r2SCAN run on CaNi5Cu7 (space group Imm2) finished: formation energy per atom = 0.0 eV/atom
r2SCAN run on Ba2Mg4Sn3Sb (space group P-4m2) finished: Sb quadrupolar coupling magnitude = 298 MHz, highest-frequency Sb NQR line = 89.4 MHz